According to r²SCAN+rVV10, the reaction HCl(g) → HCl(surface, split or whole) on Si(110), with one H on each top Si atom, after adsorbing 3.2 HCl per nm² (1.25 nm² cell) (remark: this method missed its lab check on metals; a rebuilt layer, which a real surface needn't reach) has an average reaction energy from 2.4 per nm² to this coverage of -0.70 eV.